First-principles data

[r²SCAN+rVV10] Ag₂CrO₂ (P3̄m1, No. 164): ΔEf = -1.4 eV atom⁻¹
[SG4] Ca₂Zn₂SiGe (P6̄m2, No. 187): electronic DOS in a window of about ±0.2 eV centered on the Fermi energy = 0.202 states/eV per atom
[DFT (r2SCAN)] CsAcSeS (P2/m, No. 10) (remark: doubtful): direction-averaged hole mass mh (harmonic mean) = 0.726 m_e
[rVV10] SnBi4S7 (P-3m1), +2.4% uniaxial strain along [11-20]: mean atomic volume = 27 Å³/atom
[DFT (LDA)] CsSnGaF₆ (P1, No. 1): calculated direct band gap = 4.616 eV
[PBEsol+D3] CdHg₂ZnTe₄ (P4̄m2, No. 115), (110)-plane biaxial strain: -2%: energy relative to the unstrained structure = 3.763 meV atom⁻¹, mean in-plane stress σ∥ (positive = tensile) = -0.943 GPa
[LAK] Mn2RuC6As6 (P-31m): calculated band gap Eg = 0.0 eV
[PET-OMAD-S (machine-learned potential)] IrO2 (P42/mnm), +2% uniaxial strain along [100]: energy relative to the unstrained structure = 1.073 meV atom⁻¹, applied uniaxial stress (σ > 0 for tension) = 1.666 GPa